YZn2Ge (P4/mmm, tetragonal); SCAN+rVV10; E_form: -0.45 eV/atom
Al5N4As (Imm2, orthorhombic); r²SCAN; lattice constant a: 3.195 Å; b-axis length: 16.78 Å; cell length c: 4.524 Å; density: 3.640 g cm⁻³; average nearest-neighbour interatomic distance: 1.948 Å
Sr4SeTeS2 (Cmmm, orthorhombic); HSE06; computed Eg: 2.84 eV
Ti3Nb2Au (P4/mmm, tetragonal); PET-MAD-S 1.6 (machine-learned potential) (remark: without LO-TO splitting); highest-frequency Γ mode without LO–TO splitting: 268 1/cm
Sn4SSe2Te (R3m, rhombohedral); PBEsol (remark: doubtful: the gap is so narrow that the bands may be inverted); hole effective mass mh* harmonically averaged over directions: 0.153 m0
CdHg2S2Se (C2, monoclinic); HSE06; computed minimum direct energy gap: 1.840 eV
FePd2Cu (P4/mmm); optPBE-vdW; near-Fermi-level density of states (DOS, window half-width ≈ 0.2 eV): 0.716 states/eV per atom; ⟨vF⟩: 4.213 10⁵ m/s; spin polarization around the Fermi energy: -57.49 %; shear modulus (VRH average): 52.90 GPa; E_VRH: 142.2 GPa; elastic stiffness constant C11: 215.7 GPa
HfZrRuZn (I4/mmm, tetragonal); PBEsol; volume per atom: 17.2 Å3/atom
Ba2Nb2O7 (C2/m, monoclinic), pressurized to 16 GPa; LDA; computed minimum direct energy gap: 1.999 eV
half-Heusler TaIrGe, (110) in-plane biaxial strain of +1.6%; SevenNet-l3i5 (machine-learned potential); volume per atom: 18.4 Å3/atom
AlSe (R3m, rhombohedral); optB88-vdW; volume per atom: 25.9 Å3/atom
Mg5CdO6 (P-3m1, trigonal); rSCAN (remark: doubtful: it includes the strain energy of another functional's geometry); E_form: -2.72 eV/atom
Li3PS4 (P-43m); r²SCAN; E_form: -1.10 eV/atom
BaLaNi2P2 (P-3m1, trigonal); LDA; near-Fermi-level density of states (DOS, window half-width ≈ 0.2 eV): 0.416 states/eV per atom
ZrNbAl4 (F-43m, cubic); HSE06; compression modulus: 136 GPa
BaLa2Se3 (P-3m1, trigonal), +2.4% [11-20]/[0001] shear strain; revTPSS; computed Eg: 0.00 eV